DFT results

compound & case & functional & remark & result \\
\hline
elementary step CH$_{2}$C(O)CHC(CH$_{2}$)O* + * → CH$_{2}$C(O)CHC(CH)O* + H* on Ru(10$\bar{1}$1) & - & r2SCAN+rVV10//rev-vdW-DF2 & not checked against measurements & ΔE$_{rxn}$ (species adsorbed separately) 0.07 eV \\
reaction Rh(C2H4)2(Cp)* → Rh(cyclo[CCHCHCHCH])(C2H4)2* + H* on Al/Rh-terminated RhAl(110) & - & rev-vdW-DF2 & this method puts whole depositions too far uphill & ΔE$_{rxn}$ (species adsorbed separately) -1.04 eV \\
H-covered Si(110) surface, apart from the reacting sites & reaction GeH3* + H* → GeH2* + H2(g) (elimination from an adsorbed fragment; the group's H leaves with the other site's H) at two bonded surface atoms (Ge-GeH3 and Ge-H), 1.25 nm² cell & HSE06-D3(BJ)//r2SCAN+rVV10 & not checked against measurements; the path's product lies well above the lowest & energy change of reaction, final state = separated products 1.88 eV; reaction energy ΔE before by-product desorption, products adsorbed 1.78 eV; desorption energy of the gaseous product 0.10 eV \\
hydrogenated amorphous SiC with 42 atomic percent hydrogen (simulated as Si$_{40}$C$_{44}$H$_{60}$) & reaction Si-H + H2O → Si-OH + H2 of one molecule with one Si-H bond, at one 1.49 Å bond picked for a low transition state, with the attacked Si bonded to H at 1.49, C at 1.86, C at 1.90 and C at 1.92 Å, and the leaving H to 1 Si & r2SCAN+rVV10 & this method missed its lab check on reaction energies; the glass is a bond-switching model & reaction energy (relative to the gas-phase molecule and pristine glass, by-product in the gas phase, negative if exothermic) -1.02 eV \\
amorphous Al2SiO5 & reaction Si-O + HF → Si-F + H-O of one molecule with one Si-O bond, at one 1.58 Å bond picked for a low transition state, with the attacked Si bonded to 4 O, and the leaving O to 1 Si and 1 Al at an angle of 142° to the bond & r2SCAN+rVV10 & this method missed its lab check on reaction energies; a learned potential made the glass; other bonds change too; the search is unsure in glasses with a metal; the attacked bond doesn't fully break & E(product) − E(empty glass) − E(free molecule) -0.54 eV \\
Cu$_{2}$O(100) with 5.6 bridging OH/nm² (model of native copper oxide) & reaction butanal → C4H7O* + H* (as an enolate), 1.43 nm² cell & HSE06-D3(BJ)//r2SCAN+rVV10 & not checked against measurements & reaction energy to the adsorbed products relative to the separated reactants (annealed surface) -0.47 eV \\
the reaction CH3I* → CH3* + I* on Rh(111) & - & RPBE//rev-vdW-DF2 & not checked against measurements & ΔE$_{rxn}$ (species adsorbed separately) -1.06 eV \\
elementary step N$_{2}$* → 2 N* on Al$_{3}$Sc(111) with mixed Al/Sc termination & - & rev-vdW-DF2 & not checked against measurements & ΔE$_{rxn}$ (species adsorbed separately) -1.49 eV \\
reaction Ti(N(CH3)2)2Cl* + Al(CH3)2Cl2* → Ti(N(CH3)2)2(CH3)Cl* + Al(CH3)Cl2* on Al-terminated γ-TiAl(110) & - & r2SCAN+rVV10//rev-vdW-DF2 & this method puts whole depositions too far uphill; the slab's lower magnetic state isn't used & ΔE$_{rxn}$ (species adsorbed separately) -0.34 eV \\
splitting of chemisorbed AlHI$_{2}$ into adsorbed AlHI and an iodine adatom on Al-terminated Al$_{3}$Ti(110) & - & rev-vdW-DF2 & this method puts whole depositions too far uphill & ΔE$_{rxn}$ (species adsorbed separately) 0.26 eV \\
SiCl$_{3}$CH$_{3}$(a) → CH$_{3}$(a) + SiCl$_{3}$(a) on the molybdenum (110) surface & - & rev-vdW-DF2 & not checked against measurements & ΔE$_{rxn}$ (species adsorbed separately) -1.62 eV \\
elementary step CH$_{3}$C(CH)OH* + * → CH$_{2}$C(CH)OH* + H* on Pt(111) & - & rev-vdW-DF2 & not checked against measurements & ΔE$_{rxn}$ (species adsorbed separately) -0.01 eV \\
dissociation of adsorbed SiH$_{3}$SiH$_{2}$SiH$_{2}$ into adsorbed SiH$_{3}$SiH$_{2}$ and SiH$_{2}$ on the Si-terminated Mo$_{3}$Si(110) surface & - & RPBE//rev-vdW-DF2 & not checked against measurements; an adsorbate has partly split & ΔE$_{rxn}$ (species adsorbed separately) -0.80 eV \\
otherwise H-covered GaN(0001) surface at +3.0% biaxial in-plane strain & reaction NH2* + H* → NH3(g) (recombinative desorption) at two neighbouring top atoms (Ga-NH2 and Ga-H), H on three top atoms in four, 1.11 nm² cell & RPBE//r2SCAN+rVV10 & not checked against measurements & energy change of reaction, final state = separated products 1.70 eV; reaction energy ΔE before by-product desorption, products adsorbed 0.57 eV; desorption energy of the gaseous product 1.13 eV \\
loss of one H atom from adsorbed CH$_{3}$O to the Al/Co-terminated CoAl(110) surface, leaving HCHO* and H* & - & RPBE//rev-vdW-DF2 & not checked against measurements & ΔE$_{rxn}$ (species adsorbed separately) -0.02 eV \\
methylated amorphous SiO2 (a model of SiOCH), with 2.8 Si-CH3 and 1.4 OH per nm² & reaction [C7H5O2]* + Ru(tmm)(CO)3 → [C7H5O2]Ru(tmm)(CO)2* + CO (Ru(tmm)(CO)3 = tricarbonyl(trimethylenemethane)ruthenium) at a full inhibitor layer of benzoic acid (bound by PhCOOH + OH* → C7H5O2* + H2O; 0.7 per nm²), 1.45 nm² cell & HSE06-D3(BJ)//r2SCAN+rVV10 & not checked against measurements; one patch of a glass that a learned potential made; the slab may have a lower form & adsorbed-product state energy with respect to the isolated reactants 0.94 eV; reaction energy from the separated reactants to the separated products 0.95 eV \\
reaction SiClI2* → SiI2* + Cl* on Si-terminated ZrSi2(021) (axes c < a < b) & - & r2SCAN+rVV10//rev-vdW-DF2 & not checked against measurements & ΔE$_{rxn}$ (species adsorbed separately) -0.77 eV \\
loss of one I atom from adsorbed CH$_{3}$I to the Al/Ni-terminated NiAl(110) surface, leaving CH$_{3}$* and I* & - & r2SCAN+rVV10//rev-vdW-DF2 & not checked against measurements & ΔE$_{rxn}$ (species adsorbed separately) -1.31 eV \\
loss of one H atom from adsorbed SiH$_{2}$Cl to the Co/Si-terminated CoSi(100) surface, leaving SiHCl* and H* & - & optB88-vdW//rev-vdW-DF2 & not checked against measurements & ΔE$_{rxn}$ (species adsorbed separately) 0.25 eV \\
Si(001)-(2×1) with no spectator adsorbates around the reaction site & reaction SiH2CH3* → SiH2* + CH3* (decomposition of an adsorbed fragment; the group's CH3 moves to a surface Si atom that is bonded to its site, and its Si atom bonds to a surface Si atom that is bonded to its site) at neighbouring atoms of two dimers in one row (Si-SiH2CH3 and Si-H), 2.36 nm² cell & RPBE//r2SCAN+rVV10 & not checked against measurements; a bare dimer is flat rather than buckled in some state & energy of the products relative to the reactants 0.12 eV; reaction energy for forming the product at the most favorable site found -0.56 eV \\
SiH$_{2}$CH$_{3}$_ad → SiHCH$_{3}$_ad + H_ad on the (010) facet of ScSi terminated by both Sc and Si (axis lengths c < a < b) & - & optB88-vdW//rev-vdW-DF2 & not checked against measurements; the program warned about an electronic state & ΔE$_{rxn}$ (species adsorbed separately) -0.06 eV \\
the reaction SiHCl2* → SiHCl* + Cl* on Si-terminated NbSi2(10-12) & - & rev-vdW-DF2 & not checked against measurements & ΔE$_{rxn}$ (species adsorbed separately) -0.68 eV \\
bare tetragonal SrTiO3(001), TiO2-ended & etch step F2(g) → F (on 1 O and 1 Ti) + F (on 1 Ti) (F2 breaking its F-F bond), 1.21 nm² cell & rev-vdW-DF2//r2SCAN+rVV10 & not checked against measurements & reaction energy relative to the separated reactants -3.10 eV \\
the reaction dmap* → CH3N(CH3)CH2C(CH3)O* + H* on Ni/Si-terminated NiSi(111) & dmap: 1-dimethylamino-2-propoxide & optB88-vdW//rev-vdW-DF2 & not checked against measurements & ΔE$_{rxn}$ (species adsorbed separately) -0.29 eV \\